First-principles data

Crystal; Space group; Functional; Strongest infrared line wavenumber [1/cm]; Maximum IR mode intensity [km/mol]; sum of infrared (IR) band intensities [km/mol]; Largest ω_LO among the polar modes [1/cm]
C4H6AgN3; I-42d; r2SCAN+rVV10 and r2SCAN; 1420; 268; 965; 3128
BaAgAuGeSe4; C2; r2SCAN+rVV10 and r2SCAN; 259; 193; 1010; 292
Cs2In2(Te4O10)(TeO3)2; P-1; r2SCAN; 694; 1904; 15266; 789
LiEu2(CN2)Br3; Fd-3m; r2SCAN and HSE06; 2063; 4006; 5812; 2086
SrAl4Sb2O12; I4/m; r2SCAN; 515; 3202; 13729; 860
Cu3TaTeS3; R3m; r2SCAN; 410; 313; 413; 420
La2Be2O5; C2/c; r2SCAN; 607; 1073; 8345; 909
SrAu2S2; I41/amd; r2SCAN+rVV10 and r2SCAN; 345; 268; 817; 372
RbAuBr3; C2/m; r2SCAN+rVV10 and r2SCAN; 237; 32.6; 237; 243
CaHf(SO4)3; R3c; r2SCAN; 951; 3248; 15719; 1327
BaGa2Sb2O7; R32; r2SCAN; 628; 2914; 6736; 921
ZrSe3; P21/m; r2SCAN+rVV10 and r2SCAN; 189; 468; 671; 306
LaYO2(O2); Cm; r2SCAN; 277; 898; 3950; 856
YZnInTe3; Pnma; r2SCAN+rVV10 and r2SCAN; 129; 409; 1344; 207
αII-VO(PO4); -; r2SCAN+rVV10 and r2SCAN; 972; 4905; 10160; 1174
ZrTiS6; Pm; r2SCAN+rVV10 and r2SCAN; 256; 1497; 2389; 575
ZrP2S6; P42/m; r2SCAN; 602; 946; 3230; 629
Tl2CdGeTe4; I-42m; r2SCAN+rVV10 and r2SCAN; 148; 326; 1169; 225
Ca3Ta4O12F2; R-3m; r2SCAN; 333; 8557; 32336; 787
ErO(OH); P21/m; r2SCAN; 122; 579; 2311; 3816
K2MoO4; C2/m; r2SCAN; 833; 731; 2636; 912
Zn2Fe(PO4)2; P-1; r2SCAN+U and HSE06; 973; 1760; 8243; 1294
Ag2VO2(PO4); C2/m; r2SCAN; 973; 2035; 8735; 1080
Ba5B4TeO14; P4/mnc; r2SCAN; 1350; 5763; 18461; 1446
zircon-type GdVO4; -; PBEsol+U; 776; 2970; 6001; 942
NaSrAs; P-62m; r2SCAN+rVV10 and r2SCAN; 128; 175; 654; 221
IrPTe; P213; r2SCAN; 343; 418; 1040; 390
Cs3TaS4; Pnma; r2SCAN+rVV10 and r2SCAN; 415; 402; 1446; 444
KHC4O4Cl2; P1; r2SCAN; 1233; 2926; 12400; 2132
AgCoS2; R-3m; r2SCAN; 401; 32.8; 64.2; 408
AuAl5S8; F-43m; r2SCAN; 364; 5939; 8515; 477
SrTb2O4; Pnma; r2SCAN; 249; 1798; 5515; 622